Simulation summary

We ran HSE06 on r2SCAN geometries on an In atom (bonded to 5 O; 2.45 Å from the defect) at an O vacancy holding two H (charge +2; as one H on metal and a hydroxyl; the missing O was bonded to 1 In, 1 Ga and 1 Zn; nearest metals Zn at 1.9 Å, In at 2.1 Å, Ga at 2.7 Å, Zn at 3.4 Å and Zn at 3.4 Å) in amorphous InGaZnO4 of low density (5.53 g/cm³) (remark: such values missed their lab check, which had only other elements; a learned potential made the glass) and found that its C_Q (e²qQ/h) of ¹¹⁵In is 198 MHz.